First-principles data

formula	space group	system	method	remark	isotropic part of the ¹¹⁵In hyperfine interaction [MHz]	¹¹⁵In anisotropic HF coupling A_aniso (A∥ = A_iso + 2A_aniso) [MHz]
bixbyite In2O3	Ia-3	Ga on In's site next to interstitial F, charge 0, spin 1/2, on the In site with 6 O at a mean 2.18 Å, about C1 symmetry, nucleus: In with 6 O at 2.13 to 2.24 Å, 3.47 Å from the atom with the most spin	r2SCAN on HSE06 geometries	the isotropic part lacks core polarization	-22.0	-0.72
zinc-blende InP	F-43m	(Se_P + Vac_In) complex, charge -1, spin 1/2, about Cs symmetry, nucleus: In with 4 P at 2.55 to 2.57 Å, 2.55 Å from the atom with the most spin	DD-PBE0 on HSE06 geometries	the isotropic part lacks core polarization	-89.4	-1.46
monoclinic HfO2	P2_1/c	(In_Hf + Si_Hf) complex, charge 0, spin 1/2, about C1 symmetry, nucleus: In with 6 O at 2.09 to 2.32 Å, part of the defect, 2.95 Å from the atom with the most spin	PBEsol on HSE06 geometries	a lower, rearranged state exists; the isotropic part lacks core polarization	-3.28	1.48
hexagonal GaN	-	(In_Ga + Vac_N) complex, charge 0, spin 1/2, about Cs symmetry, nucleus: In with 3 N at 2.15 to 2.20 Å, part of the defect, 2.86 Å from the atom with the most spin	hybrid DFT (HSE06)	the isotropic part lacks core polarization	53.9	41.9
monoclinic Ga2O3	-	(In_Ga + Mg_Ga) complex, charge 0, spin 1/2, on the Ga site with 6 O at a mean 2.00 Å and the Ga site with 6 O at a mean 2.00 Å, about C1 symmetry, nucleus: In with 6 O at 2.08 to 2.20 Å, part of the defect, 4.8 Å from the atom with the most spin	DD-PBE0 on HSE06 geometries	the isotropic part lacks core polarization	-5.92	0.39
ZnGaInO4	P2/m	(Li_Zn + W_In) complex, Ga and Zn ordered in rows, charge 0, spin 1, on the In site with 6 O at a mean 2.19 Å, about C1 symmetry, nucleus: In with 6 O at 2.14 to 2.23 Å, 3.33 Å from the atom with the most spin, mean of 2 alike	r2SCAN on HSE06 geometries	sensitive to the k-mesh; the isotropic part lacks core polarization	295	2.49
c-Si	-	(Au_Si + In_Si) complex, charge 0, spin 1, about C3v symmetry, nucleus: In with 3 Si at 2.54 Å and 1 Au at 2.75 Å, part of the defect, 2.75 Å from the atom with the most spin	r2SCAN on HSE06 geometries	the ground state is unsure; the isotropic part lacks core polarization; in a test radical the isotropic part was over 25% off the all-electron value	-56.3	-4.30